First-principles data

Task: estimate the PBEsol ΔSCF on r²SCAN+rVV10 geometries result for an Al atom (in CH3AlCl; bonded to C and Cl, and to 2 Ru of the surface) of reacted AlMeCl2 (split into CH3AlCl (on Ru) and Cl (on Al and Ru)) on bare (110) face of RuAl (adsorbed at a surface density of 1.00 × 10¹⁴ per cm²) (remark: not checked against measurements; other products may be lower).
Answer: core-level Al 2p3/2 binding-energy shift (relative to Al bonded to C and 2 Cl in gaseous AlMeCl2, after adding the adsorbate-free surface's work function) -3.73 eV

Task: estimate the scalar-relativistic r²SCAN result for an isolated neutral Rb–Cs atom pair (lowest electronic state found, unrestricted calculation).
Answer: net number of unpaired spins (3.25 Å apart) 0.00, net number of unpaired spins (3.5 Å apart) 0.00 and net number of unpaired spins (3.75 Å apart) 0.00

Task: estimate the ωB97X-D3(BJ) result for the gas-phase reaction MoF6 + SiH3NHSiH3 → Mo(N(SiH3)2)F5 + HF (second reactant: a molecular model of an imide bridge; surface modeled: silicon nitride).
Answer: Mo-N distance (new bond in the first product) 1.88 Å, Mo-N Mayer bond order (new bond in the first product) 1.24, Hirshfeld charge on the Mo in the first product 1.07 e, H-F distance (new bond in the second product) 0.93 Å and H-F Mayer bond order (new bond in the second product) 0.97

Task: estimate the r²SCAN with semicore states result for an O atom (bonded to 3 In and 1 Ga at 2.09 to 2.13 Å) in amorphous indium-gallium oxide (3:1 In:Ga) (quenched, defect-free, sample ID 1) (remark: such values missed their lab check; a learned potential made the glass).
Answer: quadrupole coupling C_Q of ¹⁷O 1.71 MHz

Task: estimate the ωB97M-V//r²SCAN+rVV10 result for N₂H₄ adsorbed on 4H-SiC(0001) with monolayer OH termination of the top Si atoms (non-dissociative adsorption, θ = 1.02 nm⁻²) (remark: not checked against measurements; an idealized termination).
Answer: adsorption energy (negative if bound) -0.51 eV

Task: estimate the scalar-relativistic r²SCAN result for an isolated pair of neutral He and Te atoms (lowest electronic state found, spin-unrestricted).
Answer: expectation value of S² (0.8 Å apart) 0.00, expectation value of S² (0.9 Å apart) 0.00, expectation value of S² (1 Å apart) 0.00, expectation value of S² (1.1 Å apart) 0.00, expectation value of S² (1.2 Å apart) 0.00 and expectation value of S² (1.3 Å apart) 0.00

Task: estimate the PBEsol on r²SCAN+rVV10 geometries result for a Pca2_1 HfO₂ (001) slab in vacuum (6 cation layers) (polar axis [001], 1×2 slab with 2 OH⁻ added to the positively poled face and 2 H⁺ to the negatively poled face, 2 Hf replaced by Sm and 1 O removed per 52 Å² cell, Sm in the outermost cation layer of the positively poled face) (remark: not checked against measurements; includes a lasting rearrangement of the host).
Answer: solution energy (taking up bixbyite Sm2O3 and giving off monoclinic HfO2) -0.476 eV per Sm

Q: What does r2SCAN give for an O atom (bonded to 1 Ga and 2 Zn; 3.81 Å from the defect) at interstitial H (charge +1; as a hydroxyl; nearest metals Zn at 2.4 Å, Zn at 2.4 Å, Zn at 2.6 Å, Zn at 2.8 Å and Zn at 2.8 Å) in amorphous Ga-Zn oxide (Ga:Zn = 1:5) (remark: not checked against measurements; a learned potential made the glass; includes a lasting rearrangement of the glass; without the cell's charged background, about 0.2 eV higher per unit of positive charge; with the core hole its sign may differ)?
A: The initial-state O 1s binding-energy shift (relative to its element's mean in the defect-free film) is 0.00 eV and the initial-state O 1s binding-energy shift (relative to the same atom without the defect) is 0.04 eV.

Q: What does CCSD(T)//ωB97X-D3(BJ) give for the dissociation of gas-phase InH(OH₂) on electron capture into neutral H and a loose fragment complex of overall formula In(OH₂)⁻ (remark: not checked against measurements)?
A: The thermochemical threshold energy at 0 K is 2.08 eV.

Task: estimate the HSE06 result for an O atom (bonded to 2 Si at 1.60 to 1.67 Å with an angle of 137°; 1.6 Å from the defect's centre; 0.2 Å into the Si from the Si/SiO2 interface at the channel's upper face) at a Si dangling bond (backed by two Si and one O) (charge +1; 1.0 Å into the Si from the Si/SiO2 interface at the channel's upper face) in a stack of Al-doped HfO2/SiO2 on Si(001) (remark: one small model of the interface).
Answer: intrinsic-atomic-orbital (IAO) charge of O (ground state) -0.86 e

Q: What does transition-state theory on HSE06-D3(BJ)//r²SCAN+rVV10 give for the reaction O-H* + MoCl5 → O-MoCl4* + HCl at a full inhibitor layer of 2,2,6,6-tetramethyl-3,5-heptanedione (enol) (bound by Hthd + OH* → C11H19O2* + H2O; 1.4 per nm²), less one molecule per cell, on a-SiO₂ slab with 4.1 surface OH per nm² (1.45 nm² supercell, gas pressure 10 Pa) (remark: not checked against measurements; from a constrained structure, not a true saddle; one patch of a glass that a learned potential made; the products lie above the transition state; the slab has a lower form; with estimated vibrations)?
A: The log10 of the net rate per site in s⁻¹, ignoring competing reactions (250 °C) is 4.1, the log10 of the net rate per site in s⁻¹, ignoring competing reactions (400 °C) is 4.0 and the log10 of the net rate per site in s⁻¹, ignoring competing reactions (550 °C) is 3.6.

Q: What does CCSD(T)//ωB97X-D3(BJ) give for the gas-phase dissociative electron attachment e⁻ + BH(NHMe)2 → B(NHMe)2⁻ + H (remark: not checked against measurements)?
A: The thermochemical threshold energy at 0 K is 4.37 eV.